Computed values

transition-state theory on RPBE//r²SCAN+rVV10 run on H-terminated Si(111) except at the reaction site, reaction SiH2Cl2(g) → SiHCl2* + H* (dissociative adsorption) at two neighbouring top atoms (bare Si and bare Si), in-plane supercell area 1.15 nm² (remark: r2SCAN+rVV10 missed its lab check on barriers) finished: log10 of the rate of crossing the barrier in s⁻¹ (from the gas at 1 Torr, per free site, 400 °C) = -0.5, log10 of the rate of crossing the barrier in s⁻¹ (from the gas at 1 Torr, per free site, 600 °C) = 0.1, log10 of the rate of crossing the barrier in s⁻¹ (from the gas at 1 Torr, per free site, 800 °C) = 0.5, log10 of the rate of crossing the barrier in s⁻¹ (from the gas at 1 Torr, per free site, 1000 °C) = 0.9
r²SCAN+rVV10 run on amorphous Al₂O₃ with 7.2 OH/nm², reaction MoCl5 → MoCl4* + Cl* at a full inhibitor layer of pyrrole (bound by pyrrole + OH* → C4H4N* + H2O; 2.7 per nm²), in-plane cell area 1.11 nm² (remark: not checked against measurements; one patch of a glass that a learned potential made; the slab has a lower form) finished: transition-state energy (relative to the separated reactants) = -0.41 eV, activation barrier (from the adsorbed state) = 1.10 eV, shift of the transition-state energy by the inhibitor (inhibited less uninhibited surface, each at its best site) = 1.35 eV, reaction energy (from the separated reactants to the adsorbed products) = -0.69 eV
r²SCAN + Boltzmann transport with a constant mean free path run on AuSn2 (Pbca), r2SCAN structure, axes a < b < c (remark: this method missed its lab check; the mean Hall coefficient's sign depends on the scattering that is assumed; the bands' parts of the mean Hall coefficient nearly cancel, so unequal scattering could change even its sign) finished: ordinary weak-field Hall coefficient at 295 K (negative if electron-like) (field along a) = 8.86 ×10⁻¹⁰ m³/C, ordinary weak-field Hall coefficient at 295 K (negative if electron-like) (field along b) = 4.20 ×10⁻¹⁰ m³/C, ordinary weak-field Hall coefficient at 295 K (negative if electron-like) (field along c) = -7.04 ×10⁻¹⁰ m³/C, ordinary weak-field Hall coefficient at 295 K (negative if electron-like) (averaged over directions) = 2.01 ×10⁻¹⁰ m³/C
r²SCAN molecular dynamics run on Ge (germanium) (Fd3̄m), Ge PKA, 4-fold coordinated by Ge, 144 atoms in the cell, 0 K, knock-on direction ≈3° from [100] and 52° from an outward bond vector, Ge atom 1.5 Å ahead and 1.9 Å off that line, one run with recoil energy 17.2 eV finished: time of the highest potential energy = 171.0 fs, distance of the struck atom from its site (at the highest potential energy) = 4.33 Å, closest Ge-Ge approach in the cell = 2.03 Å
rev-vdW-DF2 run on Ru/TiC(100) (single adatom, bare surface) (remark: the same calculation in r2SCAN+rVV10 missed its lab check on metal adatoms) finished: adsorption energy from the free atom (negative if bound) = -4.746 eV
rev-vdW-DF2//r²SCAN+rVV10 run on amorphous HfO₂ with 6.7 OH/nm², reaction Mo(C6H6)2 → Mo(C6H6)* + C6H6, in-plane cell area 1.19 nm² (remark: r2SCAN+rVV10 missed its lab check on barriers; a lower path may exist; one patch of a glass that a learned potential made; the saddle covers only part of the step; the saddle may be that of another motion) finished: activation barrier (from the adsorbed state) = 1.61 eV
LAK on r²SCAN geometries run on amorphous In-Ga-Zn-O (In:Ga:Zn = 3:1:2), O atom (bonded to 1 In, 1 Ga and 1 Zn at 1.81 to 2.17 Å) (the higher in coupling of 2 such), sample 7, generated by quenching, no defect introduced (remark: such values missed their lab check; a learned potential made the glass) finished: quadrupole coupling C_Q of ¹⁷O = 4.87 MHz
ωB97M-V//ωB97X-D3(BJ) run on gas-phase reaction MoOCl4 + SiF(OSiH3)3 → MoOCl3F + SiCl(OSiH3)3, second reactant: a molecular model of a fluoride; surface modeled: silica (remark: not checked against measurements) finished: reaction enthalpy at 298 K = 33.5 kJ/mol, Gibbs energy of reaction at 100 °C and 1 bar = 22.9 kJ/mol, Gibbs energy of reaction at 200 °C and 1 bar = 20.6 kJ/mol, Gibbs energy of reaction at 300 °C and 1 bar = 18.3 kJ/mol, Gibbs energy of reaction at 400 °C and 1 bar = 16.0 kJ/mol
r²SCAN+rVV10 run on organosilicate glass (SiCOH) with one methyl group to three Si (modelled as Si30C10O55H30), reaction Si-CH3 + H2 → Si-H + CH4 of one molecule with one Si-CH3 bond, at one 1.83 Å bond picked as typical, with the attacked Si bonded to 3 O and 1 C, and the leaving C to 3 H and 1 Si at angles of 109°, 111° and 113° to the bond (remark: this method missed its lab check on reaction energies; the glass is a bond-switching model) finished: free energy of reaction (each gas at 1 bar, with the by-product removed to the gas, 25 °C) = 0.09 eV, free energy of reaction (each gas at 1 bar, with the by-product removed to the gas, 400 °C) = 0.05 eV, free energy of reaction (each gas at 1 bar, with the by-product removed to the gas, 900 °C) = 0.06 eV
scalar-relativistic r²SCAN run on Mg + Se system (two neutral atoms in free space), pair potential normalized to the Coulomb repulsion of the bare nuclei, lowest electronic state obtained (remark: not checked against measurements) finished: screening function (0.2 Å apart) = 0.266, screening function (0.25 Å apart) = 0.209, screening function (0.3 Å apart) = 0.164, screening function (0.35 Å apart) = 0.130, screening function (0.4 Å apart) = 0.104, screening function (0.45 Å apart) = 0.0851
ωB97M-V//ωB97X-D3(BJ) run on gas-phase dissociative electron attachment e⁻ + Ir(acac)(cod) → Ir(cod)⁻ + acac, acac: acetylacetonato, cod: 1,5-cyclooctadiene (remark: not checked against measurements) finished: thermochemical threshold energy at 0 K = 4.76 eV
DFT-r2SCAN run on amorphous In-Ga-Zn-O (In:Ga:Zn = 3:1:1), O atom (bonded to 2 In and 1 Ga; 3.20 Å from the defect) at interstitial H (charge -1; as H on metal; nearest metals In at 1.8 Å, Ga at 1.9 Å, In at 2.8 Å, In at 3.0 Å and In at 3.2 Å) (remark: not checked against measurements; a learned potential made the glass; usually not the lowest form at this charge; without the cell's charged background, about 0.2 eV higher per unit of positive charge; with the core hole its sign may differ) finished: initial-state O 1s binding-energy shift (relative to its element's mean in the defect-free film) = -0.11 eV, initial-state O 1s binding-energy shift (relative to the same atom without the defect) = 0.03 eV
r²SCAN + a wind-force scattering model run on W (wolfram) (Im3̄m), hop of a single Cu impurity into an adjacent W vacancy, jump vector (0.5, 0.5, 0.5) in fractional coordinates, jump length 2.74 Å (remark: this method missed its lab check; its sign is often wrong in transition metals) finished: electron-wind coefficient K, the wind's effective charge times the resistivity (negative if pushed along the electron flow) (current along the jump) = -89 μΩ cm
DFT (LDA) run on TiO₂ in the rutile structure with Al on 2 of the Ti sites and 1 O site left vacant in 8 formula units, film orientation: (001), biaxial strain: -1%, space group: Cm, configuration: lowest in energy found, axes: ideal rutile with a ≤ b, conditions: single domain, 0 K, fixed strain (remark: the same calculation in r2SCAN+rVV10 missed its lab check; r2SCAN+rVV10 missed a lab check of how strain shifts anatase's soft mode; undoped rutile TiO2 comes out much too soft) finished: polarization induced by 1 MV/cm (normal to the film, in the softer sense) = 5.75 μC/cm², energy density stored at 1 MV/cm (normal to the film, in the softer sense) = 2.88 J/cm³
r²SCAN + Boltzmann transport with a constant mean free path run on Zr₅Sb₃S (P6₃/mcm), structure optimized with r2SCAN (remark: this method missed its lab check; so anisotropic that a polycrystal's value can lie far from the mean) finished: apparent carrier density from the size of the mean Hall coefficient at 295 K = 0.896 ×10²² cm⁻³, Hall mobility at 295 K per nm of mean free path = 2.93 cm²/(V s)
ωB97M-V//PBE0-D3(BJ) run on gas-phase reaction Si(NHtBu)(NMe2)3 → Si(NH2)(NMe2)3 + Me2C=CH2 (remark: not checked against measurements) finished: activation enthalpy at 298 K (one step) = 292.8 kJ/mol, Gibbs energy of activation at 298 K and 1 bar (one step) = 292 kJ/mol, Gibbs energy of activation at 500 K and 1 bar (one step) = 293 kJ/mol, Gibbs energy of activation at 700 K and 1 bar (one step) = 293 kJ/mol
harmonic transition-state theory on RPBE//rev-vdW-DF2 run on surface reaction CpAl(CH₃CH(CH₂)CH₃)2(ads) → Al(CH₃CH(CH₂)CH₃)2(ads) + Cp(ads) on Al/Sc-terminated Al₃Sc(111) (remark: the reactant is unbound in this method, so this means little) finished: log10 of the forward rate constant in s⁻¹ (200 °C) = 12.7, log10 of the forward rate constant in s⁻¹ (300 °C) = 12.7, log10 of the forward rate constant in s⁻¹ (400 °C) = 12.8
ωB97M-V/SMD//B3LYP-D4 run on aqueous cleavage of the Si-O bond of SiF-O at a corner of the cage Si4O6, whose other corners bear H (a cluster model of SiO2) by HF, 1 M etchant, 3 more waters treated explicitly, associative channel, distinct from the lowest-lying path found (remark: this method missed its lab check; rough, as a constrained structure stands in for a saddle) finished: Gibbs energy barrier at 25 °C (largest rise from the reactants or any minimum reached first) = 39.3 kJ/mol
transition-state theory on rev-vdW-DF2//r²SCAN+rVV10 (no better than guessing on published processes) run on Si(100)-(2×1):H with one H per dimer atom versus amorphous SiO₂ with 4.1 OH nm⁻², initial uptake of tetrakis(ethylmethylamido)hafnium with no inhibitor, precursor gas at 10 Pa (remark: this method missed its lab check on sticking probabilities; first steps on ideal surfaces, not a film's selectivity; one patch of a glass that a learned potential made; the slab has a lower form; this approach missed its lab check on selectivity; uptake on SiO2 may be too high) finished: log10 of the uptake rate on H-terminated Si over that on SiO2 (150 °C) = -7.4, log10 of the uptake rate on H-terminated Si over that on SiO2 (250 °C) = -7.6, log10 of the uptake rate on H-terminated Si over that on SiO2 (350 °C) = -7.8
LAK on r²SCAN geometries run on low-density a-InGaZnO₄ (ρ = 5.24 g/cm³), In atom (bonded to 6 O; to 5 O without the defect; 3.13 Å from the defect) at interstitial H (charge -1; as a hydroxyl; nearest metals Ga at 2.5 Å, In at 2.6 Å, In at 2.8 Å, In at 2.8 Å and In at 3.1 Å) (remark: such values missed their lab check, which had only other elements; a learned potential made the glass; metals trap two of the electrons, and in HSE06 such forms are almost never as stable as charge +1) finished: quadrupole coupling C_Q of ¹¹⁵In = 215 MHz
RPBE run on hcp-Ru STGB (101̄2)[12̄10] with Pt solute, solute coverage of one atom per 0.69 nm² (remark: the same calculation in r2SCAN missed its lab check) finished: segregation energy from a substitutional site in bulk Ru (negative if bound) (most stable site) = -0.17 eV
r²SCAN+rVV10 run on free-standing wurtzite (P6_3mc) GaN(0001) slab with 4 cation layers, 2×2 cell, adsorbates: OH⁻ (positive face) and H⁺ (negative face), coverage 3 per 35 Å² on each face (remark: not checked against measurements) finished: mean cation Bader charge in cation layer 1 (counted from the polarization's positive face) = 1.74 e, mean cation Bader charge in cation layer 2 (counted from the polarization's positive face) = 1.66 e, mean cation Bader charge in cation layer 3 (counted from the polarization's positive face) = 1.62 e, mean cation Bader charge in cation layer 4 (counted from the polarization's positive face) = 1.63 e
rev-vdW-DF2//r²SCAN+rVV10 run on amorphous MoO3 with 4.1 OH per nm² (a model of molybdenum's native oxide), reaction O-H* + Ru(tmm)(CO)3 → O-Ru(CO)3(tmm·H)* (Ru(tmm)(CO)3 = tricarbonyl(trimethylenemethane)ruthenium) at a full inhibitor layer of (dimethylamino)trimethylsilane (bound by SiMe3(NMe2) + H* → SiC3H9* + C2H7N; 2.7 per nm²), 1.46 nm² cell (remark: not checked against measurements; a higher saddle may lie on the way; a surface atom is drawn up, over an unknown barrier; an unconfirmed saddle; one patch of a glass that a learned potential made) finished: transition-state energy (relative to the separated reactants) = 1.23 eV, activation barrier (from the adsorbed state) = 1.65 eV, shift of the transition-state energy by the inhibitor (inhibited less uninhibited surface, each at its best site) = 1.05 eV
transition-state theory on rev-vdW-DF2//r²SCAN+rVV10 run on bare Co(0001), MoCl5 adsorbed, 0.84 nm² cell (remark: this method missed its lab check on desorption; the adsorbed molecule has a nearly broken bond) finished: Arrhenius activation energy of molecular desorption (250 °C) = 3.83 eV, log10 of the rate constant of molecular desorption in s⁻¹ (150 °C) = -28.2, log10 of the rate constant of molecular desorption in s⁻¹ (250 °C) = -19.4, log10 of the rate constant of molecular desorption in s⁻¹ (350 °C) = -13.5, log10 of the rate constant of molecular desorption in s⁻¹ (450 °C) = -9.3